| compound | space group | functional | lowest optical phonon at the zone centre (negative if imaginary) [cm⁻¹] | resistivity from phonons at 300 K (in the basal plane) [μΩ cm] | resistivity from phonons at 300 K (along c) [μΩ cm] | electron-phonon coupling constant λ | electrons' mean free path at 300 K [nm] |
|---|---|---|---|---|---|---|---|
| CaHfPt2Al | I-4m2 | PBEsol | 92.77 | 37.87 | 47.12 | 0.479 | 3.849 |